DFT results

Crystal; Space group; System; Method; Result
triclinic RhAgP2O8; P-1; Ag_P^0, vs. pure elements, 36 atoms/cell; SevenNet-0 (machine-learned potential); formation energy 9.7 eV
tetragonal HfZrCN; I-4m2; P_C, 1/8 substitution; HSE06; density of states within about 0.4 eV of the Fermi level 0.211 states/eV per atom